Simulation summary

TM run on ZnPbSSe [P3m1] finished: average electron effective mass = 0.20 m₀
GGA-PBEsol run on Nb5V2 [R-3m] finished: lowest zone-center optical phonon frequency (negative if imaginary) = 104.5 cm⁻¹
SevenNet-0 (machine-learned potential) run on In4BAs4Sb [R3m] finished: mean atomic volume = 27.5 Å^3/atom
MS-B86bl run on chalcopyrite magnesium silicon arsenide [I-42d] finished: formation energy = -0.34 eV per atom
GGA-PBEsol run on ScGaRb2O4 [P2/m] finished: lowest zone-center optical phonon frequency (negative if imaginary) = 76.79 cm⁻¹, average ε∞ = 4.147, mean long-wavelength refractive index = 2.037
r2SCAN+rVV10 run on Sn2S3 [R-3m] finished: calculated band gap Eg = 0.00 eV; vs measured: Sn2S3 (Pnma): band gap = 1.1 eV
r2SCAN meta-GGA run on Ca4Nb2S9 [P63/m] (remark: without LO-TO splitting) finished: highest optical phonon frequency at Γ = 429 cm⁻¹
r2SCAN+D3(BJ) run on AlPSiSe [P3m1] finished: density ρ = 3.046 g/cc, average nearest-neighbor distance ⟨dNN⟩ = 2.349 Å, cell length a = 3.621 Å, lattice parameter c = 7.921 Å, mean bond length between the P site and its 3 nearest neighbours = 2.303 Å
BEEF-vdW run on ZnPdY [Cmcm] finished: formation energy = -0.72 eV per atom
GGA-PBEsol run on Ag2CuAl [P2/m] finished: mean atomic volume = 15.0 Å^3/atom
rev-vdW-DF2 run on TiLaAs2 [R-3m] finished: formation energy = -1.16 eV per atom
GGA-PBEsol run on SnPb7S8 [Fm-3m] finished: aggregate compressional wave velocity VP = 3.724 km s⁻¹, aggregate shear-wave velocity VS = 2.089 km s⁻¹, θD from elastic constants = 235.3 K
rVV10 run on Ga3K3S3Te2Se [P31m], in the unit cell of Tl3Ga3S3Te2Se (remark: doubtful: a control may not isolate what it is meant to, or may not be quite as described; without LO-TO splitting) finished: highest optical phonon frequency at Γ = 241 cm⁻¹
GGA-PBEsol run on Nb2Co3Pd [C2] finished: net magnetic moment μ = 0.35 μ_B/atom
HSE06 hybrid DFT run on ordered Hf0.75Zr0.25C [P-6m2] finished: average DOS within approximately ±0.2 eV of the Fermi level = 0.148 states/eV per atom
DD-r2SCANH run on Zn3MgSe3Te [Amm2], -3% (001) biaxial strain finished: calculated band gap Eg = 2.57 eV